DFT results

quartz (SiO2) (P3_221), complex of C substituting for O and Li in an interstitial position, N↑ − N↓ equivalent to 1 μB at q = +2 and 2 μB at q = +1, higher-lying local minimum at q = +2 / DFT-r2SCAN (remark: one charge is never the lowest (negative U); it has rearranged away from the named sites; the pair isn't bound at some charges; one vibration describes it poorly; from an extrapolated curve; such values missed their lab check) / HR factor, q = +2, starting at the q = +1 geometry 41
beta-Si3N4 (P6_3/m), complex of Si on the N site and H in an interstitial position, N site type: 3 × Si at mean 1.74 Å, spin polarization 0 μB at q = 0 and 1 μB at q = -1 / DFT-r2SCAN (remark: one charge is never the lowest (negative U); one vibration describes it poorly; from an extrapolated curve; such values missed their lab check) / HR factor, q = -1, starting at the q = 0 geometry 23